First-principles data

According to DFT (r2SCAN), Sb4Te3 (#166) has a cell parameter a of 4.316 Å, a lattice parameter c of 43.40 Å, a calculated density of 6.190 g cm⁻³, a mean nearest-neighbor separation of 3.009 Å and a minimum distance between any two atoms of 2.922 Å. When it is measured, a = 4.26, c = 41.55 Å (laitakarite type). According to r2SCAN+SOC, Mo10B4AsP (I422) has a heat of formation of -0.4 eV atom⁻¹. At the vdW-DF3-opt1 level, a (110)-oriented Ru4Rh5 surface (#139) (11.3 Å thin film) (remark: doubtful: it includes the strain energy of another functional's geometry) shows a surface energy of 3.5 J/m2. According to DFT-PBEsol, ScNiNO (Pmmm) has an electronic density of states near the Fermi level (within about 0.4 eV) of 0.329 states/eV per atom and a maximum local spin moment of 1.151 Bohr magnetons.